Computed values

Formula & Space group & Case & Method & Result \\
\hline
Sc2TaNbO8 & P2 & - & DFT-PBEsol & minimum optical phonon frequency ω$_{min}$ at the Γ point (imaginary modes negative) 126.1 cm^-1 \\
CdMgTe$_{2}$ & No. 156 & - & PBEsol+D3 & minimum optical phonon frequency ω$_{min}$ at the Γ point (imaginary modes negative) 29.88 cm^-1 \\
MgIn$_{2}$GeO$_{6}$ & No. 187 & - & MACE-MPA-0 (machine-learned potential) & minimum optical phonon frequency ω$_{min}$ at the Γ point (imaginary modes negative) 65.15 cm^-1 \\
ZnHgSe$_{2}$ & No. 115 & - & DFT (r2SCAN) & minimum optical phonon frequency ω$_{min}$ at the Γ point (imaginary modes negative) 30.97 cm^-1 \\
FePtNi$_{2}$ & No. 99 & - & MACE-MPA-0 (machine-learned potential) & minimum optical phonon frequency ω$_{min}$ at the Γ point (imaginary modes negative) 102.3 cm^-1 \\
Fe3CoNi & R3m & - & MEAM (force field) & minimum optical phonon frequency ω$_{min}$ at the Γ point (imaginary modes negative) 71.03 cm^-1 \\
AlPO$_{4}$ (aluminum phosphate) & No. 82 & biaxially strained by -2.25% in the (001) plane, cell otherwise fixed & DFT-PBEsol & minimum optical phonon frequency ω$_{min}$ at the Γ point (imaginary modes negative) 131.6 cm^-1 \\
HfSiC$_{2}$ & No. 186 & - & PET-OMAD-S (machine-learned potential) & minimum optical phonon frequency ω$_{min}$ at the Γ point (imaginary modes negative) 44.97 cm^-1 \\
AlGa2P3 & I-4m2 & - & DFT-PBEsol & minimum optical phonon frequency ω$_{min}$ at the Γ point (imaginary modes negative) 95.60 cm^-1; ε$_{∞}$ (isotropic average) 9.817; mean long-wavelength refractive index 3.133 \\
In$_{2}$PAs & No. 115 & uniaxial [001] strain of +2% & DFT (LDA) & minimum optical phonon frequency ω$_{min}$ at the Γ point (imaginary modes negative) 57.14 cm^-1 \\
Ti$_{2}$CO$_{2}$ & No. 119 & at 9 GPa & DFT-PBEsol & minimum optical phonon frequency ω$_{min}$ at the Γ point (imaginary modes negative) 132.8 cm^-1 \\
ZnCuSi & P-62m & - & DFT-PBEsol & minimum optical phonon frequency ω$_{min}$ at the Γ point (imaginary modes negative) -26.03 cm^-1 \\
MoPb2 & P6222 & - & PET-MAD-S 1.6 (machine-learned potential) & minimum optical phonon frequency ω$_{min}$ at the Γ point (imaginary modes negative) 30.80 cm^-1 \\
CdZnSSe & P3m1 & +2% biaxial strain in the (0001) plane & DFT-PBE & minimum optical phonon frequency ω$_{min}$ at the Γ point (imaginary modes negative) 47.62 cm^-1 \\
TaNbC$_{2}$ & No. 187 & - & PET-MAD-S 1.6 (machine-learned potential) & minimum optical phonon frequency ω$_{min}$ at the Γ point (imaginary modes negative) 104.3 cm^-1 \\
MgZn$_{3}$S$_{2}$Te$_{2}$ & No. 156 & - & PET-OMAD-S (machine-learned potential) & minimum optical phonon frequency ω$_{min}$ at the Γ point (imaginary modes negative) 35.14 cm^-1 \\